First-principles data

With r²SCAN, we obtain for Ba3Cu2As2F2 (R-3m) an area-weighted mean surface energy from the Wulff construction of 0.50 J m-2, a largest {hkl} Wulff area fraction of 40 %, a flatness of the minimum-surface-energy crystal shape of 1.74, an elongation ratio of the Wulff shape of 1, an equilibrium morphology sphericity of 0.86 and an energy of formation of a 5 nm nanocrystal of -1.879 eV per atom.

Calculations on Tm2CaS4 (No. 74) with r²SCAN yield an area-weighted mean surface energy from the Wulff construction of 0.60 J m-2, a largest {hkl} Wulff area fraction of 68 %, a flatness of the minimum-surface-energy crystal shape of 1.05, an elongation ratio of the Wulff shape of 1.34, an equilibrium morphology sphericity of 0.85 and an energy of formation of a 5 nm nanocrystal of -2.278 eV per atom.